{"compound": "Cs4Hg2Br3", "space_group": "P4/mmm", "method": "r2SCAN+rVV10", "E_f [eV/atom]": -1.4}
{"compound": "CuAsTe(010) surface", "space_group": "Pnma", "method": "DFT (r2SCAN)", "surface energy σ [J m-2]": 0.4}
{"compound": "Ta2C", "space_group": "P-3m1", "system": "(10-12) surface", "method": "DFT (r2SCAN)", "surface energy σ [J m-2]": 3.1}
{"compound": "CoZn2GdN16H32Cl8", "space_group": "P2/m", "method": "r2SCAN+rVV10", "mean atomic volume [Å³/atom]": 10}
{"compound": "Rh2Ni5O8", "space_group": "P-1", "method": "r2SCAN+U", "mean atomic volume [Å³/atom]": 10}
{"compound": "ZnCaCs2Cl6", "space_group": "Fm-3m", "method": "r2SCAN+rVV10", "E_f [eV/atom]": -2.3}
{"compound": "Be4ZnSe5", "space_group": "I-4", "system": "lithium substitutional on beryllium (LiBe)", "method": "the study of a defect (r2SCAN+rVV10, against HSE06's band edges, with one trapped carrier's self-interaction removed)", "defect formation energy at mid-gap under the most favorable growth conditions [eV]": -0.11}
{"compound": "Pb15Zr16O48Te", "space_group": "P1", "method": "a calculation of effective masses (r2SCAN on HSE06's structure, without spin-orbit coupling)", "energy separation between the VBM and the opposite-spin valence band edge [eV]": 0.00}
{"compound": "Al4GaN5", "space_group": "P6_3mc", "method": "r2SCAN+rVV10", "ρ_calc [g/cm^3]": 3.89, "ΔE vs. competing phases [meV per atom]": 5, "atomisation energy per atom [eV/atom]": 5.68}
{"compound": "Ta2Al2Cu3LaO12", "space_group": "Pn-3", "system": "neutral oxygen-site vacancy (VO)", "method": "DFT (r2SCAN)", "change in net magnetic moment per vacancy [μ_B]": -2.84}
{"compound": "Ti3Cd2B4", "space_group": "P-3m1", "system": "face: (0 0 1)", "method": "r2SCAN+rVV10", "Wulff-averaged surface energy [J m-2]": 1.93, "Wulff area fraction of the main facet family [%]": 43, "particle flatness (Wulff model)": 2.05, "elongation of the Wulff shape": 1, "Wulff crystal sphericity": 0.86, "ΔE_f (5 nm particle) [eV/atom]": -0.564}
{"compound": "Rb7Al6Si6", "space_group": "Fmmm", "method": "DFT (PBEsol)", "calculated energy gap [eV]": 0.0}
{"compound": "ReLiO4", "space_group": "P-1", "method": "hybrid DFT (HSE06)", "calculated energy gap [eV]": 5.5}
{"compound": "Mo6Mg3K2O16", "space_group": "P-3m1", "method": "DFT (r2SCAN)", "net spin moment [Bohr magnetons per atom]": 0.0}
{"compound": "Os2Re3Ta4Lu", "space_group": "R-3m", "method": "DFT (r2SCAN)", "mean atomic volume [Å³/atom]": 16}
{"compound": "NiN2O6", "space_group": "P-1", "method": "r2SCAN+U+rVV10", "modulus of rigidity [GPa]": 19, "E-modulus [GPa]": 47}
{"compound": "NaCuAl2S4", "space_group": "Pc", "method": "hybrid DFT (HSE06)", "calculated minimum direct energy gap [eV]": 3.58}
{"compound": "orthorhombic CeBaO3", "space_group": "Pnma", "method": "DFT (r2SCAN)", "self-trapped hole (STH) binding energy [eV]": 0.04, "self-trapped hole level depth [eV]": 0.59}
{"compound": "Sc3As2S", "space_group": "Immm", "method": "r2SCAN+rVV10", "remark": "100% if the elements aren't told apart", "Wulff area fraction of the main facet family [%]": 67}
{"compound": "Zn2Ni9W", "space_group": "I4/mmm", "method": "DFT (r2SCAN)", "E_f [eV/atom]": -0.1}
{"compound": "Zr7Hf2Mg3Li12N18", "space_group": "Cm", "method": "DFT (r2SCAN)", "net spin moment [Bohr magnetons per atom]": 0.0}
{"compound": "Al3KAs2S2", "space_group": "I-4m2", "method": "r2SCAN+rVV10", "mean atomic volume [Å³/atom]": 23}
{"compound": "CrBeO4", "space_group": "P3_121", "method": "r2SCAN+rVV10", "E_f [eV/atom]": -2.1}
{"compound": "AgNa2As(010) surface", "space_group": "Pnma", "method": "r2SCAN+rVV10", "surface energy σ [J m-2]": 0.6}